BeB10CAs2 (space group Cm); r2SCAN+rVV10; density: 3.58 g/cm³; energy above competing phases: 151 meV/atom; cohesive energy: 5.83 eV/atom
Nb4RuBa3O14F (space group P4bm); r2SCAN; density: 5.85 g/cm³; energy above competing phases: 68 meV/atom; cohesive energy: 6.34 eV/atom
Ni6GeO8 (space group Fm-3m); r2SCAN+U; density: 6.31 g/cm³
Fe3LaBaO7 (space group P2_1); r2SCAN+U; density: 4.99 g/cm³; energy above competing phases: 47 meV/atom
Cd4Hg3Te6I2 (space group Cm); r2SCAN+rVV10; density: 6.44 g/cm³; energy above competing phases: 30 meV/atom; cohesive energy: 2.08 eV/atom
Sr6(O2)7 (space group P21/c); r2SCAN; density: 4.12 g/cm³; energy above competing phases: 15 meV/atom; cohesive energy: 4.40 eV/atom
MoZn2YO6 (space group I4_1/acd); r2SCAN; density: 5.64 g/cm³; energy above competing phases: 117 meV/atom; cohesive energy: 5.28 eV/atom
BiAgTe2 (space group Fd-3m), spin-unpolarized; r2SCAN+rVV10; density: 8.18 g/cm³; cohesive energy: 2.87 eV/atom [experiment: BiAgTe2 (phase not stated): density 8.14 g/cm³ (X-ray density)]
AuBiYEuO6 (space group P1); r2SCAN; density: 8.55 g/cm³; cohesive energy: 5.06 eV/atom
BiRhRuO6 (space group C2); r2SCAN+rVV10; density: 8.13 g/cm³; energy above competing phases: 37 meV/atom; cohesive energy: 4.71 eV/atom; states at Fermi level: 0.21 per eV per atom
VNb2Te4 (space group P2_1/m); r2SCAN+rVV10; density: 6.84 g/cm³; energy above competing phases: 44 meV/atom; cohesive energy: 4.62 eV/atom; states at Fermi level: 0.45 per eV per atom
ZrGa3O6 (space group P2_1/c); r2SCAN; density: 5.76 g/cm³; energy above competing phases: 35 meV/atom; cohesive energy: 5.61 eV/atom
Fe4Ge3 (space group C2/m); r2SCAN; density: 7.83 g/cm³; energy above competing phases: 140 meV/atom; cohesive energy: 4.25 eV/atom; states at Fermi level: 0.37 per eV per atom
NiGaTe2 (space group I-42d); r2SCAN+rVV10; density: 6.20 g/cm³; energy above competing phases: 114 meV/atom; cohesive energy: 3.46 eV/atom; states at Fermi level: 0.55 per eV per atom
Sb2SiS6 (space group C2); r2SCAN+rVV10; density: 3.23 g/cm³; energy above competing phases: 19 meV/atom; cohesive energy: 3.62 eV/atom
Pt6HfSc (space group R-3m); r2SCAN; density: 18.20 g/cm³; energy above competing phases: -4 meV/atom; cohesive energy: 6.71 eV/atom; states at Fermi level: 0.42 per eV per atom
Bi2AlNd (space group P-1); r2SCAN+rVV10; density: 8.92 g/cm³; energy above competing phases: 54 meV/atom; states at Fermi level: 0.37 per eV per atom
Pt2O3 (space group P-1); r2SCAN; density: 11.99 g/cm³; energy above competing phases: 92 meV/atom; cohesive energy: 4.48 eV/atom; states at Fermi level: 0.45 per eV per atom
Lu2B4O9 (space group C2); r2SCAN; density: 4.31 g/cm³; energy above competing phases: 114 meV/atom; cohesive energy: 6.86 eV/atom
Si2CO2 (space group P2_1); r2SCAN+rVV10; density: 2.87 g/cm³; energy above competing phases: 65 meV/atom; cohesive energy: 6.51 eV/atom
HfGaN2 (space group Cm); r2SCAN; density: 9.28 g/cm³; energy above competing phases: 57 meV/atom; cohesive energy: 5.95 eV/atom; states at Fermi level: 0.11 per eV per atom
Sc2MnNiO6 (space group R3); r2SCAN+U; density: 4.74 g/cm³; energy above competing phases: 42 meV/atom
LaHfNbO5 (space group P42/m); r2SCAN; density: 7.54 g/cm³; energy above competing phases: 339 meV/atom; cohesive energy: 7.01 eV/atom
CrMnCeSrO6 (space group P2_1); r2SCAN+U; density: 6.15 g/cm³; energy above competing phases: 52 meV/atom